Rh5Ge7 (space group I4mm) | r2SCAN | density of electronic states g(E) within roughly 0.4 eV on either side of the Fermi level: 0.396 states/eV per atom
Ir2CuNi (space group Pmm2) | TM (remark: doubtful: it includes the strain energy of another functional's geometry) | mixing energy relative to IrNi and IrCu in the Pmmn structure: 9.995 meV per atom